Formula	Symmetry	System	Functional	Specific surface energy [J/m^2]
Ga15Ge8S8Tl	C2	(201) slab	r²SCAN	0.69